Computed values

At the DFT (r2SCAN) level, UCeNa₂S₄ in P2/m, #10 shows a calculated smallest valence-to-conduction band separation at the same k-point of 0.08 eV and a calculated electronic band gap E_g with SOC included of 0.00 eV.
According to DFT (r2SCAN), PaCr₂Li₃Se₆ in C2/m, #12 has a N_3d(E_F) of Cr in states/(eV·Cr atom) of 0.66, a N_6d(E_F) of Pa in states/(eV·Pa atom) of 0.064, a N_5f(E_F) of Pa in states/(eV·Pa atom) of 0.97 and a N_4p(E_F) of Se in states/(eV·Se atom) of 0.12.